BaAg2TiSe3S (P1) was studied in r²SCAN+rVV10, where its absolute value of the nuclear quadrupole coupling constant of titanium equals 13.2 MHz, its frequency of the uppermost Ti NQR line equals 2.59 MHz, its Vzz at the S nucleus equals 4.23 ×10²¹ V/m², its EFG asymmetry parameter η at the S site equals 0.26, its absolute value of the nuclear quadrupole coupling constant of sulfur equals 7.09 MHz and its frequency of the uppermost S NQR line equals 3.59 MHz. Cs₂CuAl₃F₁₂ (cesium copper aluminum fluoride) (No. 166) was studied in r2SCAN, where its absolute value of the nuclear quadrupole coupling constant of copper equals 3.04 MHz, its frequency of the uppermost Cu NQR line equals 1.52 MHz, its Vzz at the Al nucleus equals -2.60 ×10²¹ V/m², its EFG asymmetry parameter η at the Al site equals 0.04, its absolute value of the nuclear quadrupole coupling constant of aluminum equals 9.22 MHz and its frequency of the uppermost Al NQR line equals 2.77 MHz. NaZrS2 (R-3m) was studied in r2SCAN, where its absolute value of the nuclear quadrupole coupling constant of zirconium equals 9.45 MHz, its frequency of the uppermost Zr NQR line equals 2.84 MHz, its Vzz at the S nucleus equals 0.14 ×10²¹ V/m², its EFG asymmetry parameter η at the S site equals 0.00, its absolute value of the nuclear quadrupole coupling constant of sulfur equals 0.235 MHz and its frequency of the uppermost S NQR line equals 0.118 MHz. SrZrP₂ (strontium zirconium phosphide) (No. 160) was studied in r2SCAN, where its absolute value of the nuclear quadrupole coupling constant of zirconium equals 10.5 MHz and its frequency of the uppermost Zr NQR line equals 3.16 MHz. Ba2Pt4Bi3Sb (P-4m2) was studied in r²SCAN+rVV10, where its absolute value of the nuclear quadrupole coupling constant of antimony equals 171 MHz and its frequency of the uppermost Sb NQR line equals 51.3 MHz. Within r2SCAN, the Sc-Fe-Ga compound Sc₂Fe₃Ga₄ (No. 69) is found to have an absolute value of the nuclear quadrupole coupling constant of gallium of 31.3 MHz and a frequency of the uppermost Ga NQR line of 16.6 MHz. Within r2SCAN, perovskite SrHfS3 (Pnma) is found to have an absolute value of the nuclear quadrupole coupling constant of hafnium of 343 MHz and a frequency of the uppermost Hf NQR line of 72.1 MHz. Within r²SCAN+rVV10, ZrBr2Cl6 (C2/c) is found to have an absolute value of the nuclear quadrupole coupling constant of bromine of 974 MHz and a frequency of the uppermost Br NQR line of 487 MHz. Sr₂H₂IBr (No. 99) was studied in r²SCAN+rVV10, where its absolute value of the nuclear quadrupole coupling constant of iodine equals 38.7 MHz, its frequency of the uppermost I NQR line equals 11.6 MHz, its Vzz at the Br nucleus equals -5.11 ×10²¹ V/m², its EFG asymmetry parameter η at the Br site equals 0.00, its absolute value of the nuclear quadrupole coupling constant of bromine equals 38.1 MHz and its frequency of the uppermost Br NQR line equals 19.1 MHz. Within r2SCAN, CuScSnSe3 (P21/m) is found to have an absolute value of the nuclear quadrupole coupling constant of scandium of 6.04 MHz, a frequency of the uppermost Sc NQR line of 1.28 MHz, a Vzz at the Sn nucleus of -3.14 ×10²¹ V/m² and an EFG asymmetry parameter η at the Sn site of 0.88. Within r²SCAN+rVV10, C₂₆H₂₄Br₂CuN₄O₈ (No. 2) is found to have an absolute value of the nuclear quadrupole coupling constant of bromine of 546 MHz and a frequency of the uppermost Br NQR line of 274 MHz. Cu3Ni(OH)6Cl2 (R-3m) was studied in r²SCAN+U, where its absolute value of the nuclear quadrupole coupling constant of nickel equals 0.983 MHz, its frequency of the uppermost Ni NQR line equals 0.508 MHz, its Vzz at the O nucleus equals 8.08 ×10²¹ V/m², its EFG asymmetry parameter η at the O site equals 0.67, its absolute value of the nuclear quadrupole coupling constant of oxygen equals 5.00 MHz and its frequency of the uppermost O NQR line equals 1.40 MHz.